Calculated properties

r2SCAN+rVV10 run on monoclinic RuNb2O7 (space group P2_1, No. 4) finished: E_form = -2.35 eV atom⁻¹
r2SCAN+DMFT at 600 K with a fixed double counting, paramagnetic run on tetragonal LaTh3Cr8Si8 (space group P4/mmm, No. 123), double counting: fixed, bands: r2scan, kelvin: 600 finished: paramagnetic DMFT band gap = 0.0 eV, largest PM-state long-lived site magnetic moment along one axis calculated with DMFT = 1.45 μ_B, largest DMFT instantaneous on-site magnetic moment (z component) = 2.44 μ_B